First-principles data

Task: estimate the transition-state theory on rev-vdW-DF2//r²SCAN+rVV10 result for the etch step (*Si)SiH2F + H2O(g) → *SiH + SiH2F(OH)(g) (H2O breaking the last Si-Si back bond) on (111) surface of silicon with every outermost atom terminated by a single hydrogen atom (1.15 nm² cell) (remark: r2SCAN+rVV10 missed its lab check on barriers).
Answer: log10 of the rate of crossing the barrier in s⁻¹ (from the gas at 1 Torr, per free site, 25 °C) -13.7, log10 of the rate of crossing the barrier in s⁻¹ (from the gas at 1 Torr, per free site, 250 °C) -6.9, log10 of the rate of crossing the barrier in s⁻¹ (from the gas at 1 Torr, per free site, 600 °C) -3.2, log10 of the rate constant of crossing the barrier in s⁻¹ (from the adsorbed state, 25 °C) -7.1 and log10 of the rate constant of crossing the barrier in s⁻¹ (from the adsorbed state, 250 °C) 0.5